First-principles data

the gas-phase reaction HfMe4 + H2O → HfMe3(OH) + CH4 was studied in ωB97M-V//PBE0-D3(BJ) (remark: not checked against measurements; a structure keeps a stray imaginary mode; the reactants first form a complex; the barrier from the reactants' complex may be much higher), where its H_TS − ΣH(separated reactants) at 298 K, one step equals -10.2 kJ/mol, its one-step Gibbs free energy barrier at 298 K and 1 bar relative to the separated reactants equals 34 kJ/mol, its one-step Gibbs free energy barrier at 500 K and 1 bar relative to the separated reactants equals 62 kJ/mol and its one-step Gibbs free energy barrier at 700 K and 1 bar relative to the separated reactants equals 90 kJ/mol.
Within rev-vdW-DF2//r2SCAN+rVV10, the reaction O-H* + GaEt3 → O-GaEt2* + C2H6 (first ligand exchange) on OH-terminated α-cristobalite SiO2(101), 4.9 single SiOH/nm² (A = 1.63 nm² per surface cell) (remark: r2SCAN+rVV10 missed its lab check on barriers) is found to have a ΔE‡ (from the adsorbed state) of 0.67 eV, a transition-state energy relative to the separated reactants of -0.16 eV, a reverse barrier from the adsorbed products of 1.57 eV and an E_a,overall incl. desorption (largest energy increase from any state to a later one) of 0.67 eV.
An O atom (neighbours Zn at 1.90 Å (which has 4 O), In at 2.03 Å (4 O), In at 2.05 Å (5 O); 2.44 Å from the defect) at an O vacancy (charge +1; the missing O was bonded to 3 In; nearest metals In at 2.2 Å, In at 2.3 Å, In at 3.0 Å, Zn at 3.2 Å and In at 3.7 Å) in a-InGaZnO4 (low density, 4.75 g/cc) was studied in HSE06 on r2SCAN geometries (remark: a learned potential made the glass; this form is never the stable one in HSE06), where its s-channel spin population in the atom's projector augmented-wave sphere equals 0.009 electrons and its p-projected spin density integrated over the atomic PAW sphere equals 0.037 electrons.
HfCl4 adsorbed on a full inhibitor layer of HCOOH (bound by HCOOH + OH* → CHO2* + H2O; 6.7 per nm²), less one molecule per cell, on amorphous HfO2 with 6.7 OH per nm² (1.19 nm² cell) was studied in ωB97M-V//r2SCAN+rVV10 (remark: not checked against measurements; one patch of a glass that a learned potential made), where its molecular ΔE_ads (negative for binding) equals -1.38 eV.